First-principles data

| Compound | Symmetry | Case | Theory | Remark | Result |
|---|---|---|---|---|---|
| Au2BiAsO8 | C2 | +3% uniaxial strain along [100], other dimensions held | PW91 | doubtful | hole mass (harmonic mean over directions) 4.642 m_e |
| monoclinic BaSeS | Cc, no. 9 | - | PBE+D3(BJ) | doubtful | hole mass (harmonic mean over directions) 1.345 m_e |
| trirutile Ta$_2$MgO$_6$ | - | +3.6% [001] uniaxial strain | PBEsol | - | hole mass (harmonic mean over directions) 1.854 m_e; energy relative to the unstrained cell 13.66 meV/atom; uniaxial stress, positive in tension 10.64 GPa |
| tetragonal Zr$_2$PbSrO$_6$ | I4mm, no. 107 | at the lattice parameters of SrPbTi$_2$O$_6$ | PBE | doubtful | hole mass (harmonic mean over directions) 0.796 m_e |
| orthorhombic Zn$_2$BeCdSe$_2$Te$_2$ | Cmm2, no. 35 | - | PBE | - | hole mass (harmonic mean over directions) 0.258 m_e |
| hexagonal InGaO3 | P63/mmc | +1.5% uniaxial strain along [0001] | LDA | doubtful | hole mass (harmonic mean over directions) 1.688 m_e |
| cubic Ca$_3$PF$_3$ | Pm$\bar{3}$m, no. 221 | - | PBEsol | - | hole mass (harmonic mean over directions) 0.468 m_e; shear modulus (Hill average) 35.53 GPa; Young's modulus (Hill average) 86.41 GPa; elastic constant C11 117.0 GPa; elastic constant C12 17.52 GPa |
| t-ZrO$_2$ | - | - | LDA+U | doubtful | hole mass (harmonic mean over directions) 1.507 m_e |
| BiSbSTe2 | R3m | +2.4% biaxial strain in the (0001) plane, other dimensions held | PBE+D3(BJ) | - | hole mass (harmonic mean over directions) 0.281 m_e; energy relative to the unstrained cell 10.64 meV/atom; mean in-plane stress, positive in tension 2.307 GPa |
| tetragonal TiZrO$_4$ | P$\bar{4}$m2, no. 115 | - | PBEsol | doubtful | hole mass (harmonic mean over directions) 1.514 m_e |
| trigonal SnSiO$_4$ | P321, no. 150 | - | MS2 | - | hole mass (harmonic mean over directions) 1.538 m_e |
| hexagonal Ca$_3$BPO$_3$ | P6$_3$/mmc, no. 194 | - | PBEsol | doubtful | hole mass (harmonic mean over directions) 1.359 m_e |